Calculated properties

Calculations on Pb3GeS2Te2 in P4/mmm with PBE yield an enthalpy of formation of -0.29 eV atom⁻¹. Calculations on Ba2BiTaO6 in P4/mmm with PBEsol yield an enthalpy of formation of -2.45 eV atom⁻¹. With LDA, we obtain for B1 lead monoselenide an enthalpy of formation of -0.52 eV atom⁻¹. In the lab, PbSe (Fm-3m) shows a formation enthalpy of -0.5198 eV/atom (single crystal, from cell data at 490-600 K, recalculated to 298.15 K, electrochemical cell). Calculations on IrRhPt6 in P-6m2 with PET-OMAD-S (machine-learned potential) yield an enthalpy of formation of 0.09 eV atom⁻¹. With LDA, we obtain for ordered Sn0.5Ge0.25Si0.25O2 in Cmm2 (remark: doubtful: it includes the strain energy of another functional's geometry) an enthalpy of formation of -2.22 eV atom⁻¹. With PBEsol, we obtain for ordered Al1.5Ga0.5O3 in R-3 (remark: doubtful: it includes the strain energy of another functional's geometry) an enthalpy of formation of -2.77 eV atom⁻¹. Calculations on BiOF in Pbcm with SevenNet-l3i5+D3(BJ) (machine-learned potential) yield an enthalpy of formation of -1.93 eV atom⁻¹. Calculations on Sn2SiGeTe8 in Pmmm with PET-OMat-S (machine-learned potential) yield an enthalpy of formation of 0.15 eV atom⁻¹. Calculations on NiZnSn2 in P-3m1 with PET-OMat-S (machine-learned potential) yield an enthalpy of formation of -0.15 eV atom⁻¹. Calculations on Pb3ZnSe4 in P3m1 with WC yield an enthalpy of formation of -0.37 eV atom⁻¹. With MACE-MPA-0 (machine-learned potential), we obtain for MgZn2O3 in C2 an enthalpy of formation of -1.97 eV atom⁻¹. Calculations on NaAuTe in P63/mmc with PBEsol+D3(BJ) (remark: doubtful: it includes the strain energy of another functional's geometry) yield an enthalpy of formation of -0.45 eV atom⁻¹. With revPBE, we obtain for Mo3C2P in R32 (remark: doubtful: it includes the strain energy of another functional's geometry) an enthalpy of formation of -0.13 eV atom⁻¹. With r2SCAN, we obtain for Ti3Co3Ge2Si in P-62m (remark: doubtful: it includes the strain energy of another functional's geometry) an enthalpy of formation of -0.63 eV atom⁻¹. With MACE-MPA-0+D3(BJ) (machine-learned potential), we obtain for ordered Ga0.5Al0.5As in Cm an enthalpy of formation of -0.37 eV atom⁻¹. Calculations on δ′-NbN in P63/mmc with PET-MAD-S 1.6 (machine-learned potential) yield an enthalpy of formation of -1.33 eV atom⁻¹. In the lab, NbN (phase not stated) shows a formation enthalpy of -235.1 kJ/mol, or -1.218 eV/atom (298 K). Calculations on dicalcium stannate in P2_1/c with r2SCAN yield an enthalpy of formation of -2.55 eV atom⁻¹. Calculations on Lu2YAlO6 in I4/m with TPSS (remark: doubtful: it includes the strain energy of another functional's geometry) yield an enthalpy of formation of -3.22 eV atom⁻¹. With PBEsol, we obtain for Si3CSn2 in P3m1 an enthalpy of formation of 0.37 eV atom⁻¹. With PBEsol, we obtain for CuGaCd in Pmmm an enthalpy of formation of 0.01 eV atom⁻¹. Calculations on HfNb2CN2 in P3m1 with PET-OMat-S (machine-learned potential) yield an enthalpy of formation of -1.05 eV atom⁻¹. Calculations on La2MnTiO6 in Fm-3m with PBEsol yield an enthalpy of formation of -2.99 eV atom⁻¹. Calculations on Al2AsSb in R3m with SevenNet-0 (machine-learned potential) yield an enthalpy of formation of -0.32 eV atom⁻¹. With LDA, we obtain for zinc telluride in P6_3/mmc an enthalpy of formation of -0.16 eV atom⁻¹. When ZnTe (F-43m) is measured, the formation enthalpy is -28.1 kcal/mol, or -0.609 eV/atom (298 K).